Compound	Symmetry	System	expt.	Method	Result
nickel chromate (NiCrO<sub>4</sub>)	Cmcm	-	-	r2SCAN+U	ρ<sub>calc</sub> 4.18 g/cm³; signed distance to the hull of all other phases (positive above) -110 meV/atom
orthorhombic perovskite sodium magnesium hydride	-	-	-	r2SCAN	ρ<sub>calc</sub> 1.52 g/cm³; signed distance to the hull of all other phases (positive above) -16 meV/atom; E<sub>coh</sub> 2.26 eV/atom
smithsonite (zinc carbonate)	-	-	density = 4.4 g/cm³ (hexagonal, 293 K)	r2SCAN+U	ρ<sub>calc</sub> 4.46 g/cm³; signed distance to the hull of all other phases (positive above) -101 meV/atom
BeSbF<sub>5</sub>	Pnma	-	-	r2SCAN+rVV10	ρ<sub>calc</sub> 3.73 g/cm³; signed distance to the hull of all other phases (positive above) 39 meV/atom; E<sub>coh</sub> 4.49 eV/atom
BaAuO2Br	Ama2	-	-	r2SCAN+rVV10	ρ<sub>calc</sub> 6.85 g/cm³; signed distance to the hull of all other phases (positive above) 273 meV/atom; E<sub>coh</sub> 4.02 eV/atom
Gd<sub>3</sub>Mg<sub>4</sub>Ag<sub>2</sub>	P-6	-	-	PBE	ρ<sub>calc</sub> 5.70 g/cm³; signed distance to the hull of all other phases (positive above) 30 meV/atom; E<sub>coh</sub> 2.65 eV/atom; density of states at the Fermi energy 1.08 per eV per atom
thallium hexachlorostannate (Tl<sub>2</sub>SnCl<sub>6</sub>)	Fm-3m	-	-	r2SCAN	ρ<sub>calc</sub> 4.88 g/cm³; E<sub>coh</sub> 2.94 eV/atom
Bi<sub>2</sub>(PO<sub>4</sub>)Cl<sub>3</sub>	P2<sub>1</sub>/m	-	-	r2SCAN+rVV10	ρ<sub>calc</sub> 5.33 g/cm³; signed distance to the hull of all other phases (positive above) 65 meV/atom; E<sub>coh</sub> 4.11 eV/atom
Tl<sub>2</sub>RhF<sub>5</sub>	P4/mmm	-	-	r2SCAN	ρ<sub>calc</sub> 6.62 g/cm³; signed distance to the hull of all other phases (positive above) 38 meV/atom; E<sub>coh</sub> 3.63 eV/atom
CrAs<sub>3</sub>O<sub>6</sub>	Aem2	-	-	r2SCAN+U	ρ<sub>calc</sub> 4.34 g/cm³; signed distance to the hull of all other phases (positive above) 80 meV/atom
BiU<sub>2</sub>N<sub>2</sub>	I4/mmm	-	-	r2SCAN+rVV10	ρ<sub>calc</sub> 12.35 g/cm³; signed distance to the hull of all other phases (positive above) -131 meV/atom; E<sub>coh</sub> 6.25 eV/atom; density of states at the Fermi energy 0.52 per eV per atom
MgHfCu	P4/nmm	-	-	PBE	ρ<sub>calc</sub> 7.95 g/cm³; signed distance to the hull of all other phases (positive above) 3 meV/atom; E<sub>coh</sub> 3.95 eV/atom; density of states at the Fermi energy 0.34 per eV per atom
Th<sub>2</sub>PaIr<sub>3</sub>Pd<sub>2</sub>	Cmcm	-	-	r2SCAN	ρ<sub>calc</sub> 15.02 g/cm³; signed distance to the hull of all other phases (positive above) 21 meV/atom; E<sub>coh</sub> 6.95 eV/atom; density of states at the Fermi energy 0.50 per eV per atom
BaBiCuS<sub>3</sub>	P4/nmm	-	-	r2SCAN	ρ<sub>calc</sub> 5.81 g/cm³; signed distance to the hull of all other phases (positive above) 59 meV/atom; E<sub>coh</sub> 3.88 eV/atom
vacancy-ordered double perovskite cesium tin(IV) bromide	-	-	-	r2SCAN+rVV10	ρ<sub>calc</sub> 4.57 g/cm³; signed distance to the hull of all other phases (positive above) -87 meV/atom; E<sub>coh</sub> 2.98 eV/atom
Cr2GeO6	P21	-	-	r2SCAN+U+rVV10	ρ<sub>calc</sub> 5.37 g/cm³; density of states at the Fermi energy 0.08 per eV per atom
Nb<sub>2</sub>ZnSi	I4/mcm	-	-	r2SCAN	ρ<sub>calc</sub> 7.34 g/cm³; signed distance to the hull of all other phases (positive above) 262 meV/atom; E<sub>coh</sub> 5.05 eV/atom; density of states at the Fermi energy 0.68 per eV per atom
La<sub>2</sub>MgSiS<sub>6</sub>	P2<sub>1</sub>/c	-	-	PBE	ρ<sub>calc</sub> 4.09 g/cm³; signed distance to the hull of all other phases (positive above) 116 meV/atom; E<sub>coh</sub> 4.80 eV/atom
Na<sub>2</sub>S<sub>3</sub>O<sub>10</sub>	C2	-	-	r2SCAN	ρ<sub>calc</sub> 1.96 g/cm³; signed distance to the hull of all other phases (positive above) 18 meV/atom; E<sub>coh</sub> 4.19 eV/atom
Ni<sub>11</sub>Ga<sub>9</sub>	P4/m	no spin	-	r2SCAN	ρ<sub>calc</sub> 8.96 g/cm³; E<sub>coh</sub> 4.18 eV/atom; density of states at the Fermi energy 0.567 per eV per atom
RbFe<sub>2</sub>F<sub>7</sub>	P-62m	-	-	r2SCAN+U	ρ<sub>calc</sub> 1.19 g/cm³; signed distance to the hull of all other phases (positive above) 369 meV/atom
Y<sub>2</sub>V<sub>2</sub>O<sub>3</sub>Se<sub>2</sub>	I4/mmm	-	-	r2SCAN	ρ<sub>calc</sub> 5.66 g/cm³; signed distance to the hull of all other phases (positive above) 78 meV/atom; E<sub>coh</sub> 6.02 eV/atom
TmNiSb	F-43m	-	-	r2SCAN	ρ<sub>calc</sub> 9.53 g/cm³; signed distance to the hull of all other phases (positive above) -126 meV/atom
K2NaCuO2	P42/mnm	-	-	PBE	ρ<sub>calc</sub> 2.67 g/cm³; E<sub>coh</sub> 3.15 eV/atom